r2SCANh gives CaAl2Si2-type BaCd2As2 a volume of 28 Å³/atom.

r2SCAN+rVV10 predicts that TiW17Se36 (P-6m2) has a volume of 21 Å³/atom.

vdW-DF3-opt2 gives Zr2BCl2 (R-3m) a volume of 19 Å³/atom.

r2SCAN meta-GGA gives cubic Mg2RhGe (F-43m, no. 216) a volume of 16 Å³/atom.